First-principles data

Formula & System & Method & Remark & Result \\
\hline
silicon (100) surface, 2×1 dimer reconstruction, with one hydrogen atom on each dimer atom & reaction Si-H* + Hf(MeCp)2Me(OMe) → Si-Hf(MeCp)2(OMe)* + CH4 (Hf(MeCp)2Me(OMe) = methoxo(methyl)bis(methylcyclopentadienyl)hafnium), surface cell area 1.18 nm² & ωB97M-V//r2SCAN+rVV10 & not checked against measurements & reaction energy from the separated reactants to the separated products -1.19 eV \\
amorphous InGaZnO4 & O atom (bonded to 2 In, 1 Ga and 1 Zn; 3.26 Å from the defect) at an O vacancy (charge 0; the missing O was bonded to 3 In and 1 Ga; nearest metals In at 1.9 Å, In at 2.0 Å, In at 2.5 Å, Ga at 2.5 Å and Ga at 2.9 Å) & r2SCAN & not checked against measurements; a learned potential made the glass; with the core hole its sign may differ & initial-state O 1s core-level binding energy shift relative to the O average in the defect-free film 0.20 eV; initial-state ΔBE(O 1s) vs. the same atom without the defect -0.03 eV \\
amorphous multicomponent oxide with In, Ga and Zn cations in a mole ratio of 1:1:4 & O atom (neighbours Zn at 1.96 Å (which has 4 O), In at 2.07 Å (5 O), In at 2.08 Å (5 O)), defect-free quenched configuration #4, spectral broadening 1 eV, measured ZnO peak used as the energy calibration standard & r2SCAN with half a core hole & such values missed their lab check; a learned potential made the glass & rising-edge energy at 0.25 Mb in the O K-edge absorption spectrum 531.04 eV; intensity-weighted mean energy of the O K-edge absorption (528–548 eV) 538.25 eV; O K-edge XAS peak position (1st of 4 peaks) 535.1 eV; position of the 2nd of 4 oxygen K-edge absorption peaks 539.3 eV; photon energy at the 3rd of 4 O K-edge absorption maxima 543.8 eV; oxygen K-edge absorption peak energy (4th of 4 peaks) 546.5 eV \\
hydroxylated monoclinic ZrO2(-111), with 4.5 bridging OH per nm² & F atom (in C2F3O2; bonded to C; one of 2 alike) of reacted CF3COOH (split into C2F3O2 (on Zr) and H (on O)), coverage 0.75 per nm² & r2SCAN on r2SCAN+rVV10 geometries & other products may be lower & Bader effective charge of fluorine in the ground state -0.66 e; QTAIM charge of F in the presence of the core hole, including the hole's charge 0.08 e; gain in QTAIM electron population of the adsorbate due to the core hole (exaggerates the charge transfer) 0.11; range of initial-state F 1s core-level shifts among like atoms (max − min) 0.07 eV \\
amorphous SiO2 on amorphous InGaZnO4 (model 2) & W on Ga's site with added H (charge +4; 5.9 Å into the amorphous InGaZnO4 from the interface; nearest its centre are O at 1.6 Å, O at 1.8 Å and H at 2.1 Å) in a stack & PBEsol on HSE06 geometries & atoms' shifts narrowly missed their lab check; one small model of the interface; includes a wider rearrangement of the stack & initial-state O 1s binding energy shift due to the defect, for a single atom 1.6 Å from the defect centre 0.33 eV; initial-state O 1s binding energy shift due to the defect, for a single atom 1.8 Å from the defect centre 1.14 eV; defect-induced O 1s core-level binding energy shift (initial-state approximation, single atom at 2.2 Å from the defect centre, lower-valued of 2 groups there) 0.86 eV; defect-induced O 1s XPS binding energy shift in the initial-state approximation for the one atom of the higher-valued of 2 types located 2.2 Å from the center of the defect 1.23 eV; initial-state Zn 2p binding energy shift due to the defect, for a single atom 2.3 Å from the defect centre 0.54 eV; initial-state Zn 2p binding energy shift due to the defect, for a single atom 2.5 Å from the defect centre 0.45 eV \\
Si–Ge bond cleavage in SiH(GeH3)F-GeH3 (a cluster model of SiGe) by HF2⁻ in aqueous solution & 3 additional explicit water molecules, 1 M etchant, associative mechanism & ωB97M-V/C-PCM//B3LYP-D4 & this method missed its lab check; no saddle was found, so a constrained structure stands in for it & activation free energy from the separated reactants to the first transition state (Si–F bond formation) at 25 °C 45.3 kJ mol⁻¹; Gibbs energy at 25 °C of the second transition state, where the silicon–germanium bond breaks, referenced to infinitely separated reactants 49.7 kJ mol⁻¹ \\
gaseous AlF(OCH3)2 & - & HSE06-D3(BJ)//r2SCAN+rVV10 & only r2SCAN+rVV10 has a lab check's verdict & dimerisation energy per dimer formed, with bound dimers negative -2.96 eV \\
ZnO & C on the Zn site, q = +2, C relaxed off-site, no electron–phonon scattering, defect density 1e20 cm⁻³ & HSE06 (partly with r2SCAN force constants) + T-matrix and Boltzmann transport & the same calculation in r2SCAN missed its lab check on dopants that give free carriers; the longest shear waves are probably too slow; rough, as an atom is too loosely held to be harmonic & average phonon-defect scattering rate at 0.5 THz due to the mass difference only 0.0070 ns⁻¹; average phonon-defect scattering rate at 1 THz due to the mass difference only 0.099 ns⁻¹ \\